Calculated properties

GW (G0W0@PBE) predicts that rhombohedral Sn₃S₂Se₄ (R3, #146) (under 1.5 GPa pressure) has a theoretical band gap Eg of 0.84 eV. When Cs2O (R-3m) is measured, the band gap is 2.1 eV (n-type, approximate). HSE06@PBE predicts that anti-CdCl2-type Cs2O (R-3m) (-2.4% biaxial strain in the (0001) plane) has a theoretical band gap Eg of 2.40 eV. GW (G0W0@PBE) predicts that rhombohedral Sb₂SSeTe (R3m, #160) (+0.75% (0001) biaxial strain) has a theoretical band gap Eg of 0.57 eV. SCAN gives orthorhombic PtCuAl (Fmmm, #69) a theoretical band gap Eg of 0.00 eV.